First-principles data

Within PBE, In8As3PSb4 (space group P3m1) is found to have an energy of mixing from In2PSb and In2AsSb in the P3m1 structure of 0.004 meV/atom.